formula  case  theory  remark  result
bare α-Al2O3(0001)  surface Al atom (bonded to 3 O, and to Cl of the adsorbate; 0.5 Å above the adsorbate-free surface's top heavy atom) beside reacted GeCl4 (split into Cl3Ge (on Al and O) and Cl (on Al)), coverage 0.73 per nm²  PBEsol ΔSCF on r2SCAN+rVV10 geometries  its lab check passed, but had no case like this; its calibration, in a metal, may not carry over; other products may be lower  core-level Al 2p3/2 binding energy (from the vacuum level of the adsorbate-free surface, calibrated to one measured line) 77.75 eV
amorphous SiO2 with 4.1 Si-CH3 per nm²  Al atom (bonded to 3 C, and to O of the surface) of intact adsorbed AlEt3, coverage 0.69 per nm²  HSE06 ΔSCF on r2SCAN+rVV10 geometries  its lab check passed, but had no case like this; one small patch, and a learned potential made the glass; its calibration, in a metal, may not carry over; at best metastable, as a reacted form is lower  core-level Al 2p3/2 binding energy (from the vacuum level of the adsorbate-free surface, calibrated to one measured line) 76.92 eV
clean Al(111)  surface Al atom (bonded to 6 Al, and to N of the adsorbate; 0.3 Å above the adsorbate-free surface's top heavy atom) beside intact adsorbed NH3, at a coverage of 0.91/nm²  RPBE ΔSCF on r2SCAN+rVV10 geometries  its lab check passed, but had no case like this  core-level Al 2p3/2 binding energy (from the Fermi level, calibrated to one measured line) 73.11 eV; core-level Al 2p3/2 binding-energy shift (relative to the substrate's own line) 0.47 eV
clean Ir(111)  Al atom (in C3H9AlN; bonded to N, and to 3 Ir of the surface) of reacted AlH3(NMe3) (split into C3H9AlN (on Ir) and 3 × H (on Ir)), at a coverage of 0.98/nm²  r2SCAN ΔSCF on r2SCAN+rVV10 geometries  its lab check passed, but had no case like this; its calibration, in a metal, may not carry over; other products may be lower  core-level Al 2p3/2 binding energy (from the Fermi level, calibrated to one measured line) 73.62 eV
bare RuAl(110)  surface Al atom (bonded to 6 Ru and 3 Al, and to Cl of the adsorbate; level with the adsorbate-free surface's top heavy atom; one of 2 alike) beside reacted Cl2 (split into 2 × Cl (on Al and Ru)), coverage 1.00 per nm²  PBEsol ΔSCF on r2SCAN+rVV10 geometries  its lab check passed, but had no case like this; its calibration, in a metal, may not carry over; other products may be lower  core-level Al 2p3/2 binding energy (from the Fermi level, calibrated to one measured line) 72.35 eV
AlN(10-10), with one NH2 on each top Al and one H on each top N  Al atom (in CH3AlCl; bonded to C and Cl, and to 2 N of the surface) of the adsorbed product of the step N-H* + AlMe2Cl → N-AlMeCl* + CH4, coverage 1.08 per nm²  PBEsol ΔSCF on r2SCAN+rVV10 geometries  its lab check passed, but had no case like this; its calibration, in a metal, may not carry over; the product may have lower forms  core-level Al 2p3/2 binding energy (from the vacuum level of the adsorbate-free surface, calibrated to one measured line) 77.81 eV
clean NiAl(110)  surface Al atom (bonded to 6 Ni and 4 Al, and to O of the adsorbate; 0.1 Å above the adsorbate-free surface's top heavy atom; one of 4 alike) beside reacted O2 (split into 2 × O (on Al and Ni)), at a coverage of 1.08/nm²  PBEsol ΔSCF on r2SCAN+rVV10 geometries  its lab check passed, but had no case like this; its calibration, in a metal, may not carry over; other products may be lower  core-level Al 2p3/2 binding energy (from the Fermi level, calibrated to one measured line) 72.73 eV
(0001) face of beta-Si3N4 bearing 6.0 NH2 and 6.0 NH species per square nanometre  Al atom (in CH3AlCl; bonded to C and Cl, and to 3 N of the surface) of the adsorbed product of the step N-H* + AlMe2Cl → N-AlMeCl* + CH4, at a coverage of 0.67/nm²  r2SCAN ΔSCF on r2SCAN+rVV10 geometries  its lab check passed, but had no case like this; its calibration, in a metal, may not carry over; the product may have lower forms  core-level Al 2p3/2 binding energy (from the vacuum level of the adsorbate-free surface, calibrated to one measured line) 77.58 eV